r2SCAN predicts that Mg1 Sc1 Zr6 [Amm2, #38] has a reflectance (450 nm) of 59 %, a reflectance (550 nm) of 59 %, a reflectance (633 nm) of 57 % and a reflectance (650 nm) of 57 %. r2SCAN gives δ′-Ti$_{2}$N a reflectance (450 nm) of 53 %, a reflectance (550 nm) of 54 %, a reflectance (633 nm) of 54 % and a reflectance (650 nm) of 55 %. r2SCAN gives Li2PdSb [F-43m] a reflectance (450 nm) of 21 %, a reflectance (550 nm) of 5 %, a reflectance (633 nm) of 66 % and a reflectance (650 nm) of 74 %. r2SCAN predicts that Al1 Rh1 Y2 [P2$_{1}$/m, #11] has a reflectance (450 nm) of 47 %, a reflectance (550 nm) of 55 %, a reflectance (633 nm) of 61 % and a reflectance (650 nm) of 62 %. r2SCAN predicts that Ag4 Ba1 In4 [P4$_{2}$/nmc, #137] has a reflectance (450 nm) of 66 %, a reflectance (550 nm) of 67 %, a reflectance (633 nm) of 69 % and a reflectance (650 nm) of 69 %. r2SCAN predicts that Au1 C1 Ru1 Sc2 [P4/mmm, #123] has a reflectance (450 nm) of 42 %, a reflectance (550 nm) of 45 %, a reflectance (633 nm) of 52 % and a reflectance (650 nm) of 53 %. r2SCAN gives Cu1 Ge4 Pt3 Y2 [P$\bar{4}$m2, #115] a reflectance (450 nm) of 42 %, a reflectance (550 nm) of 45 %, a reflectance (633 nm) of 54 % and a reflectance (650 nm) of 56 %. r2SCAN predicts that As3 Pt4 Sr2 Zn1 [P$\bar{4}$m2, #115] has a reflectance (450 nm) of 43 %, a reflectance (550 nm) of 51 %, a reflectance (633 nm) of 49 % and a reflectance (650 nm) of 50 %. r2SCAN predicts that C1 Hf4 Te5 [C2/m, #12] has a reflectance (450 nm) of 34 %, a reflectance (550 nm) of 37 %, a reflectance (633 nm) of 35 % and a reflectance (650 nm) of 35 %. r2SCAN predicts that LaNiSi3 [I4mm] has a reflectance (450 nm) of 55 %, a reflectance (550 nm) of 56 %, a reflectance (633 nm) of 57 % and a reflectance (650 nm) of 57 %. r2SCAN gives Ca3In12Sn [P4/mmm] a reflectance (450 nm) of 82 %, a reflectance (550 nm) of 84 %, a reflectance (633 nm) of 86 % and a reflectance (650 nm) of 86 %. r2SCAN predicts that In1 Mg2 Sn2 [P4/mbm, #127] has a reflectance (450 nm) of 80 %, a reflectance (550 nm) of 82 %, a reflectance (633 nm) of 81 % and a reflectance (650 nm) of 80 %. r2SCAN predicts that Co1 Hf1 Si1 [Cmcm, #63] has a reflectance (450 nm) of 42 %, a reflectance (550 nm) of 47 %, a reflectance (633 nm) of 53 % and a reflectance (650 nm) of 54 %. r2SCAN gives Ga2 Ni1 Y1 [Cmcm, #63] a reflectance (450 nm) of 47 %, a reflectance (550 nm) of 50 %, a reflectance (633 nm) of 60 % and a reflectance (650 nm) of 60 %. r2SCAN predicts that La2Ni5Cu5 [Pmmm] has a reflectance (450 nm) of 57 %, a reflectance (550 nm) of 61 %, a reflectance (633 nm) of 63 % and a reflectance (650 nm) of 64 %. r2SCAN gives Sc2RhAl3 [R-3m] a reflectance (450 nm) of 44 %, a reflectance (550 nm) of 56 %, a reflectance (633 nm) of 60 % and a reflectance (650 nm) of 61 %. r2SCAN+rVV10 gives Sr2SnSb2 [P4/mbm] a reflectance (450 nm) of 39 %, a reflectance (550 nm) of 44 %, a reflectance (633 nm) of 41 % and a reflectance (650 nm) of 42 %. r2SCAN gives P1 S4 Sc8 Se3 [R$\bar{3}$m, #166] a reflectance (450 nm) of 13 %, a reflectance (550 nm) of 36 %, a reflectance (633 nm) of 54 % and a reflectance (650 nm) of 56 %. r2SCAN+rVV10 gives Bi4 Ni1 Pt1 [P2$_{1}$/c, #14] a reflectance (450 nm) of 66 %, a reflectance (550 nm) of 67 %, a reflectance (633 nm) of 68 % and a reflectance (650 nm) of 68 %. r2SCAN gives Au4 Zn3 [I4/mmm, #139] a reflectance (450 nm) of 68 %, a reflectance (550 nm) of 77 %, a reflectance (633 nm) of 85 % and a reflectance (650 nm) of 86 %. r2SCAN predicts that VGaAl [I4/mmm] has a reflectance (450 nm) of 50 %, a reflectance (550 nm) of 47 %, a reflectance (633 nm) of 49 % and a reflectance (650 nm) of 48 %. r2SCAN gives Sn4 Y3 Zn4 [Immm, #71] a reflectance (450 nm) of 52 %, a reflectance (550 nm) of 50 %, a reflectance (633 nm) of 53 % and a reflectance (650 nm) of 54 %. r2SCAN gives Pa1 Sc3 Tc3 [R3m, #160] a reflectance (450 nm) of 56 %, a reflectance (550 nm) of 55 %, a reflectance (633 nm) of 56 % and a reflectance (650 nm) of 56 %. r2SCAN gives In3 Pt1 Y2 [Pmm2, #25] a reflectance (450 nm) of 50 %, a reflectance (550 nm) of 53 %, a reflectance (633 nm) of 58 % and a reflectance (650 nm) of 57 %.